Calculated properties

- monoclinic CoZnSi (No. 11): DFT (PBEsol) resistivity at 300 K 18.0 μΩ cm
- rhombohedral W3Fe (No. 166): DFT (PBEsol) volume 14.6 Å³ per atom